formula	space group	system	functional	remark	result
CuCrF$_{4}$	Cmmm, no. 65	(100) surface, 13.5 Å film	PBE	doubtful	net moment 0.58 μB per atom
monoclinic KO$_{3}$Cl	-	(010) surface, 14.0 Å film	PBE+D3	-	electron affinity 2.03 eV
MgCdTe2	P3m1	neutral Cd vacancy, 36-atom cell	LDA	-	mean outward shift of the defect site's first shell of neighbours -0.276 Å; largest shift of a host atom 0.318 Å
NbWMo2Se8	P-6m2	-	LAK	-	density of states within about 0.4 eV of the Fermi level 0.218 states/eV per atom